First-principles data

crystal & symmetry & case & method & remark & result \\
\hline
Cu3AsS3Se & Cm & - & hybrid DFT (HSE06) & doubtful & calculated VBM–CBM gap 0.5 eV \\
WPt3 & P4/mmm & keeping the WNi3 lattice & DFT (PBEsol) & - & N(E) within ~0.2 eV of E_F 0.544 states/eV per atom; average electron speed at the Fermi level 6.533 10⁵ m/s \\
AgZn2GaO4 & Aem2 & - & hybrid DFT (HSE06) & - & median optical transition energy 8.359 eV \\
SrNbSe3 & Pm-3m & - & TM & - & N(E) within ~0.2 eV of E_F 0.352 states/eV per atom \\